Relaxed structures from a DFT study of Au on Si's site next to Sn on Si's site in Si (Fd-3m)

They can include metastable forms and reference structures, such as a clean host or a free molecule. Learned potentials proposed many of the starting structures, and made any amorphous part.

A periodic cell (AuSi214Sn, charge -1), relaxed in HSE06:
216
Lattice="16.3327 0 0 0 0 16.3327 0 -16.3327 0" pbc="T T T"
Si 0.683 -15.655 0.681
Si 11.579 -15.656 0.669
Si 6.132 -15.649 0.683
Si 3.406 -12.928 0.682
Si 8.85 -12.93 0.675
Si 14.295 -12.94 0.669
Si 0.681 -10.208 0.681
Si 6.125 -10.206 0.683
Si 11.569 -10.211 0.675
Si 3.4 -7.478 0.696
Si 8.845 -7.486 0.683
Si 14.288 -7.492 0.683
Si 0.68 -4.762 0.687
Si 6.117 -4.76 0.696
Si 11.568 -4.767 0.681
Si 3.401 -2.041 0.687
Si 8.847 -2.042 0.681
Si 14.294 -2.044 0.681
Si 4.766 -14.291 2.042
Si 10.212 -14.293 2.028
Si 15.653 -14.293 2.04
Si 2.046 -11.555 2.032
Si 7.487 -11.569 2.039
Si 12.933 -11.573 2.028
Si 4.764 -8.841 2.046
Si 10.208 -8.848 2.039
Si 15.654 -8.842 2.038
Si 7.48 -6.125 2.046
Si 12.931 -6.127 2.042
Si 10.194 -3.407 2.032
Si 7.48 -0.682 2.039
Si 12.932 -0.681 2.04
Si 2.039 -6.113 2.059
Si 4.752 -3.4 2.059
Si 15.653 -3.401 2.05
Si 2.04 -0.681 2.05
Si 14.298 -15.659 3.409
Si 3.402 -15.646 3.406
Si 8.836 -15.647 3.384
Si 0.682 -12.905 3.377
Si 6.121 -12.924 3.401
Si 11.569 -12.93 3.39
Si 3.399 -10.197 3.405
Si 8.844 -10.205 3.402
Si 14.286 -10.197 3.384
Si 0.672 -7.477 3.41
Si 6.116 -7.477 3.411
Si 11.563 -7.482 3.401
Si 8.836 -4.76 3.405
Si 14.285 -4.763 3.405
Si 3.382 -4.743 3.436
Si 0.675 -2.036 3.418
Si 6.116 -2.033 3.411
Si 11.545 -2.043 3.377
Si 2.039 -14.253 4.731
Si 15.654 -11.542 4.736
Si 12.892 -3.4 4.731
Si 10.181 -0.682 4.736
Si 7.484 -14.288 4.755
Si 12.927 -14.288 4.752
Si 4.762 -11.558 4.762
Si 10.208 -11.569 4.755
Si 2.041 -8.832 4.769
Si 7.48 -8.841 4.763
Si 12.927 -8.845 4.755
Si 4.753 -6.114 4.775
Si 10.197 -6.123 4.762
Si 15.651 -6.112 4.779
Si 2.02 -3.381 4.812
Si 7.472 -3.402 4.769
Si 4.75 -0.679 4.78
Si 15.652 -0.681 4.788
Si 0.704 -15.603 6.092
Si 6.126 -15.644 6.122
Si 11.527 -15.644 6.086
Si 3.407 -12.921 6.119
Si 8.84 -12.922 6.117
Si 14.283 -12.888 6.086
Si 0.679 -10.2 6.121
Si 6.119 -10.196 6.125
Si 11.561 -10.201 6.117
Si 3.386 -7.463 6.141
Si 8.835 -7.479 6.125
Si 14.283 -7.487 6.122
Si 11.56 -4.768 6.119
Si 6.102 -4.747 6.141
Si 14.243 -2.065 6.092
Si 8.839 -2.04 6.121
Si 0.636 -4.728 6.174
Si 3.365 -1.997 6.176
Si 15.657 -14.232 7.417
Si 12.872 -0.686 7.417
Si 10.196 -14.286 7.476
Si 4.807 -14.245 7.483
Si 2.045 -11.561 7.481
Si 7.494 -11.55 7.479
Si 12.925 -11.556 7.476
Si 10.19 -8.855 7.479
Si 4.758 -8.834 7.487
Si 15.652 -8.84 7.485
Si 12.884 -6.167 7.483
Si 2.032 -6.093 7.509
Si 7.473 -6.119 7.487
Si 4.732 -3.393 7.51
Si 10.201 -3.405 7.481
Si 15.503 -3.409 7.509
Si 7.479 -0.68 7.485
Si 2.046 -0.53 7.512
Au 0.908 -2.27 8.639
Si 14.195 -15.555 8.674
Si 8.843 -15.652 8.842
Si 3.464 -15.593 8.83
Si 0.683 -12.923 8.842
Si 6.154 -12.901 8.846
Si 11.558 -12.918 8.833
Si 3.404 -10.201 8.847
Si 8.85 -10.211 8.845
Si 14.291 -10.204 8.842
Si 11.54 -7.515 8.846
Si 8.84 -4.765 8.847
Si 14.233 -4.824 8.829
Si 11.563 -2.044 8.842
Si 0.679 -7.479 8.851
Si 6.141 -7.502 8.853
Si 3.421 -4.782 8.898
Si 6.119 -2.039 8.851
Sn 15.682 -0.708 10.081
Si 7.488 -14.29 10.208
Si 12.919 -14.279 10.185
Si 2.104 -14.242 10.195
Si 10.207 -11.568 10.203
Si 15.658 -11.563 10.201
Si 4.785 -11.547 10.206
Si 7.498 -8.858 10.209
Si 2.044 -8.842 10.21
Si 12.93 -8.848 10.207
Si 4.791 -6.152 10.215
Si 10.187 -6.145 10.206
Si 15.655 -6.115 10.209
Si 12.882 -3.465 10.195
Si 7.481 -3.405 10.21
Si 4.755 -0.683 10.209
Si 10.202 -0.687 10.201
Si 2.096 -3.456 10.303
Si 11.584 -15.669 11.55
Si 14.308 -12.945 11.55
Si 6.125 -15.658 11.565
Si 0.828 -15.606 11.602
Si 3.434 -12.896 11.575
Si 8.858 -12.938 11.566
Si 0.685 -10.205 11.57
Si 6.139 -10.204 11.575
Si 11.578 -10.218 11.566
Si 3.411 -7.493 11.58
Si 8.843 -7.5 11.575
Si 14.298 -7.485 11.565
Si 0.721 -4.81 11.598
Si 6.132 -4.772 11.579
Si 11.536 -4.794 11.575
Si 14.246 -2.187 11.601
Si 3.45 -2.082 11.598
Si 8.844 -2.045 11.57
Si 4.772 -14.291 12.93
Si 10.225 -14.303 12.92
Si 15.678 -14.304 12.912
Si 2.05 -11.56 12.934
Si 7.496 -11.576 12.929
Si 12.942 -11.585 12.92
Si 4.771 -8.852 12.937
Si 10.215 -8.857 12.929
Si 15.654 -8.849 12.933
Si 7.491 -6.131 12.937
Si 12.931 -6.133 12.93
Si 10.2 -3.411 12.934
Si 7.488 -0.682 12.933
Si 12.943 -0.706 12.912
Si 2.044 -6.162 12.966
Si 15.675 -3.461 12.951
Si 4.802 -3.405 12.966
Si 2.1 -0.703 12.952
Si 3.427 -15.656 14.309
Si 8.857 -15.656 14.285
Si 14.311 -15.671 14.268
Si 0.69 -12.933 14.288
Si 6.133 -12.933 14.291
Si 11.578 -12.939 14.283
Si 3.409 -10.206 14.303
Si 8.851 -10.212 14.29
Si 14.295 -10.218 14.285
Si 0.686 -7.511 14.317
Si 6.124 -7.485 14.3
Si 11.572 -7.494 14.291
Si 3.409 -4.769 14.296
Si 8.846 -4.769 14.302
Si 14.295 -4.787 14.309
Si 11.572 -2.051 14.288
Si 0.686 -2.046 14.285
Si 6.15 -2.047 14.317
Si 7.495 -14.295 15.648
Si 12.943 -14.304 15.632
Si 10.214 -11.575 15.645
Si 15.659 -11.573 15.649
Si 12.934 -8.855 15.648
Si 10.213 -0.687 15.649
Si 2.049 -14.295 15.654
Si 4.771 -11.573 15.654
Si 2.047 -8.854 15.672
Si 7.488 -8.849 15.653
Si 4.763 -6.123 15.664
Si 10.212 -6.132 15.653
Si 15.657 -6.14 15.667
Si 2.045 -3.405 15.654
Si 7.493 -3.408 15.672
Si 12.934 -3.41 15.654
Si 4.779 -0.685 15.667
Si 15.661 -0.689 15.65
